ordered Cs1.5Rb0.5ThTe3 (space group C2/m)
functional: r2SCAN+rVV10
Cs 5p orbital occupancy per atom: 6.0
DOS-weighted average of E − E_VBM over occupied Cs 5p states: -8.56 eV
Rb 4p orbital occupancy per atom: 6.0
DOS-weighted average of E − E_VBM over occupied Rb 4p states: -10.49 eV
Th 6d orbital occupancy per atom: 2.4
Th 5f orbital occupancy per atom: 0.6

AgSr2Ba5 (space group Pbam)
functional: r2SCAN
Ba 5p orbital occupancy per atom: 6.0
barycentre of the filled part of the Ba 5p band referenced to the Fermi energy: -14.64 eV
Ag 4d orbital occupancy per atom: 9.9
barycentre of the filled part of the Ag 4d band referenced to the Fermi energy: -4.67 eV

MnAgOSe (space group P4/nmm)
functional: r2SCAN
Ag 4d orbital occupancy per atom: 9.8
barycentre of the filled part of the Ag 4d band referenced to the Fermi energy: -4.17 eV
Mn 3d orbital occupancy per atom: 5.1
barycentre of the filled part of the Mn 3d band referenced to the Fermi energy: -3.33 eV
O 2p orbital occupancy per atom: 5.1
barycentre of the filled part of the O 2p band referenced to the Fermi energy: -4.92 eV

CsRb3Na2I6 (space group C2/m)
functional: r2SCAN+rVV10
Cs 5p orbital occupancy per atom: 6.0
DOS-weighted average of E − E_VBM over occupied Cs 5p states: -6.86 eV
Rb 4p orbital occupancy per atom: 6.0
DOS-weighted average of E − E_VBM over occupied Rb 4p states: -9.58 eV
I 5p orbital occupancy per atom: 5.7
DOS-weighted average of E − E_VBM over occupied I 5p states: -0.59 eV

Pd6Bi4O19 (space group I23)
functional: r2SCAN
Bi 6s orbital occupancy per atom: 1.8
barycentre of the filled part of the Bi 6s band referenced to the Fermi energy: -8.92 eV
Bi 6p orbital occupancy per atom: 1.2
barycentre of the filled part of the Bi 6p band referenced to the Fermi energy: -3.59 eV
Pd 4d orbital occupancy per atom: 7.8
barycentre of the filled part of the Pd 4d band referenced to the Fermi energy: -4.14 eV

C14H14MnN2O5S2 (space group C2/c)
functional: r2SCAN+rVV10
C 2p orbital occupancy per atom: 2.5
DOS-weighted average of E − E_VBM over occupied C 2p states: -6.51 eV
O 2p orbital occupancy per atom: 4.8
DOS-weighted average of E − E_VBM over occupied O 2p states: -4.95 eV
S 3p orbital occupancy per atom: 3.8
DOS-weighted average of E − E_VBM over occupied S 3p states: -4.09 eV

C15H13Cl2CoN5S (space group P-1)
functional: r2SCAN+rVV10
Co 3d orbital occupancy per atom: 7.3
DOS-weighted average of E − E_VBM over occupied Co 3d states: -2.10 eV
C 2p orbital occupancy per atom: 2.7
DOS-weighted average of E − E_VBM over occupied C 2p states: -5.59 eV
N 2p orbital occupancy per atom: 2.9
DOS-weighted average of E − E_VBM over occupied N 2p states: -5.83 eV

Cd2ZrF8·6H2O (space group C2/c)
functional: r2SCAN+rVV10
H 1s orbital occupancy per atom: 0.3
DOS-weighted average of E − E_VBM over occupied H 1s states: -6.29 eV
F 2p orbital occupancy per atom: 5.6
DOS-weighted average of E − E_VBM over occupied F 2p states: -2.35 eV

Ta4ZnGa (space group P4/mcc)
functional: r2SCAN
Ta 5d orbital occupancy per atom: 4.1
barycentre of the filled part of the Ta 5d band referenced to the Fermi energy: -2.01 eV
Zn 3d orbital occupancy per atom: 9.9
barycentre of the filled part of the Zn 3d band referenced to the Fermi energy: -7.45 eV
Ga 4s orbital occupancy per atom: 1.0
barycentre of the filled part of the Ga 4s band referenced to the Fermi energy: -7.53 eV

Ga4La3Ge4 (space group P2/m)
functional: r2SCAN
Ga 4p orbital occupancy per atom: 2.0
barycentre of the filled part of the Ga 4p band referenced to the Fermi energy: -3.43 eV
Ge 4s orbital occupancy per atom: 1.3
barycentre of the filled part of the Ge 4s band referenced to the Fermi energy: -8.88 eV
Ge 4p orbital occupancy per atom: 2.8
barycentre of the filled part of the Ge 4p band referenced to the Fermi energy: -2.94 eV

CrCa2F6 (space group P4_2/mnm)
functional: r2SCAN+U
Cr 3d orbital occupancy per atom: 4.3
DOS-weighted average of E − E_VBM over occupied Cr 3d states: -1.83 eV
F 2p orbital occupancy per atom: 5.8
DOS-weighted average of E − E_VBM over occupied F 2p states: -6.07 eV

SnGa2Sr3Si (space group Imm2)
functional: r2SCAN
Ga 4s orbital occupancy per atom: 1.2
barycentre of the filled part of the Ga 4s band referenced to the Fermi energy: -6.91 eV
Ga 4p orbital occupancy per atom: 2.6
barycentre of the filled part of the Ga 4p band referenced to the Fermi energy: -2.75 eV
Sn 5s orbital occupancy per atom: 1.4
barycentre of the filled part of the Sn 5s band referenced to the Fermi energy: -7.40 eV

Ba4SbSe2 (space group I4_1/amd)
functional: r2SCAN+rVV10
Se 4p orbital occupancy per atom: 5.4
barycentre of the filled part of the Se 4p band referenced to the Fermi energy: -3.62 eV

CeSr2LiTe4 (space group P2/m)
functional: r2SCAN+rVV10
Ce 5d orbital occupancy per atom: 1.8
Ce 4f orbital occupancy per atom: 1.2
DOS-weighted average of E − E_VBM over occupied Ce 4f states: -0.16 eV
Te 5s orbital occupancy per atom: 1.8
DOS-weighted average of E − E_VBM over occupied Te 5s states: -10.41 eV
Te 5p orbital occupancy per atom: 5.1

Ga3Zn4AgLa2 (space group P-4m2)
functional: r2SCAN
La 5d orbital occupancy per atom: 2.4
barycentre of the filled part of the La 5d band referenced to the Fermi energy: -2.10 eV
La 4f orbital occupancy per atom: 0.2
barycentre of the filled part of the La 4f band referenced to the Fermi energy: -1.53 eV
Ag 4d orbital occupancy per atom: 9.8
barycentre of the filled part of the Ag 4d band referenced to the Fermi energy: -5.05 eV

bixbyite-type thallium sesquioxide
functional: r2SCAN
Tl 6s orbital occupancy per atom: 0.8
barycentre of the filled part of the Tl 6s band referenced to the Fermi energy: -5.04 eV
Tl 6p orbital occupancy per atom: 0.7
barycentre of the filled part of the Tl 6p band referenced to the Fermi energy: -2.59 eV
O 2p orbital occupancy per atom: 4.9
barycentre of the filled part of the O 2p band referenced to the Fermi energy: -2.03 eV

Y2Ni3B6 (space group Cmmm)
functional: r2SCAN
Y 4d orbital occupancy per atom: 2.0
barycentre of the filled part of the Y 4d band referenced to the Fermi energy: -3.72 eV
Ni 3d orbital occupancy per atom: 8.7
barycentre of the filled part of the Ni 3d band referenced to the Fermi energy: -2.61 eV
B 2p orbital occupancy per atom: 2.6
barycentre of the filled part of the B 2p band referenced to the Fermi energy: -4.22 eV

Sn2ScLa2 (space group P4/mbm)
functional: r2SCAN
La 5d orbital occupancy per atom: 2.2
barycentre of the filled part of the La 5d band referenced to the Fermi energy: -1.66 eV
La 4f orbital occupancy per atom: 0.1
barycentre of the filled part of the La 4f band referenced to the Fermi energy: -1.26 eV
Sc 3d orbital occupancy per atom: 1.5
barycentre of the filled part of the Sc 3d band referenced to the Fermi energy: -1.10 eV

Pt5Pd2Ti2 (space group C2/m)
functional: r2SCAN
Ti 3d orbital occupancy per atom: 2.7
barycentre of the filled part of the Ti 3d band referenced to the Fermi energy: -2.60 eV
Pd 4d orbital occupancy per atom: 9.2
barycentre of the filled part of the Pd 4d band referenced to the Fermi energy: -3.21 eV
Pt 5d orbital occupancy per atom: 9.0
barycentre of the filled part of the Pt 5d band referenced to the Fermi energy: -3.48 eV

PtSiSb (space group Pbca)
functional: r2SCAN
Pt 5d orbital occupancy per atom: 8.9
DOS-weighted average of E − E_VBM over occupied Pt 5d states: -4.48 eV
Si 3p orbital occupancy per atom: 2.7
DOS-weighted average of E − E_VBM over occupied Si 3p states: -3.88 eV
Sb 5s orbital occupancy per atom: 1.7
DOS-weighted average of E − E_VBM over occupied Sb 5s states: -9.44 eV

Hf3Ni7As4 (space group C2/m)
functional: r2SCAN
Hf 5d orbital occupancy per atom: 3.2
barycentre of the filled part of the Hf 5d band referenced to the Fermi energy: -3.37 eV
Ni 3d orbital occupancy per atom: 8.9
barycentre of the filled part of the Ni 3d band referenced to the Fermi energy: -2.29 eV
As 4s orbital occupancy per atom: 1.5
barycentre of the filled part of the As 4s band referenced to the Fermi energy: -12.97 eV

C11H12CuMoN2O9P2 (space group P-1)
functional: r2SCAN+rVV10
N 2p orbital occupancy per atom: 3.6
DOS-weighted average of E − E_VBM over occupied N 2p states: -5.12 eV
H 1s orbital occupancy per atom: 0.6
DOS-weighted average of E − E_VBM over occupied H 1s states: -6.12 eV
Cu 3d orbital occupancy per atom: 9.2
DOS-weighted average of E − E_VBM over occupied Cu 3d states: -2.04 eV

AlPt2La (space group P6_3/mmc)
functional: r2SCAN
Al 3p orbital occupancy per atom: 2.1
barycentre of the filled part of the Al 3p band referenced to the Fermi energy: -3.65 eV

MoTl2CsCl8 (space group P2/m)
functional: r2SCAN+U+rVV10
Cs 5p orbital occupancy per atom: 6.0
DOS-weighted average of E − E_VBM over occupied Cs 5p states: -7.00 eV
Tl 6s orbital occupancy per atom: 1.6
DOS-weighted average of E − E_VBM over occupied Tl 6s states: -4.15 eV
Tl 6p orbital occupancy per atom: 1.0
Mo 4d orbital occupancy per atom: 4.5